Cu self-diffusion along the coincidence interface of Cu(111) with two sheets of graphene, 12 surface cells on 13 of graphene, rotated 16.1°, with graphene strained by -1.5% and -1.5%
functional: RPBE+D4
remark: the same calculation in r2SCAN missed its lab check; an idealized interface; its dispersion energy is unsure
copper self-interstitial migration barrier, [-101] direction: 0.04 eV
copper self-interstitial migration barrier, [1-21] direction: 0.04 eV